r2SCAN+rVV10 run on Ru (0001)/Li2CO3 (001) stack (remark: this method failed a lab check: a work of adhesion's change between two substrates) finished: interfacial work of separation = 0.490 J m⁻², W_adh (upper limit 2 × metal surface energy) = 0.485 J m⁻², wetting angle = 148 degrees
r2SCAN+rVV10 run on P63/mmc WSe2(0001) on Pnma K2SO4(100) finished: interfacial work of separation = 0.188 J m⁻², shortest interfacial contact distance = 3.32 angstrom, interface dipole barrier = 0.288 eV
r2SCAN+rVV10 run on tetragonal CuAl2 (110)/fcc Cu (100) interface finished: interfacial work of separation = 3.09 J m⁻², shortest interfacial contact distance = 2.38 angstrom, work function of CuAl2 minus that of Cu = -0.0527 eV
r2SCAN+rVV10 run on Pm-3m KZnF3(110) on Fd-3m Ge(110), fit 2 finished: interfacial work of separation = 0.921 J m⁻², shortest interfacial contact distance = 1.84 angstrom, interface dipole barrier = -0.228 eV
r2SCAN+rVV10 run on trigonal CaZn2P2 (0001)/hexagonal InN (10-10) interface finished: interfacial work of separation = 1.41 J m⁻², shortest interfacial contact distance = 2.01 angstrom, interface dipole barrier = -0.162 eV
r2SCAN+rVV10 run on bilayer Bi2Se2S (remark: this method failed a lab check: work of separation) finished: work of adhesion = 0.287 J m⁻²
r2SCAN+rVV10 run on Pnma Sr2Ge(001) on Fddd RuGa2(010) finished: interfacial work of separation = 2.03 J m⁻², shortest interfacial contact distance = 2.57 angstrom, interface dipole barrier = -2.57 eV
r2SCAN+rVV10 run on hexagonal K3As (0001)/trigonal GaPO4 (0001) interface finished: interfacial work of separation = 2.03 J m⁻², shortest interfacial contact distance = 2.30 angstrom, interface dipole barrier = -2.63 eV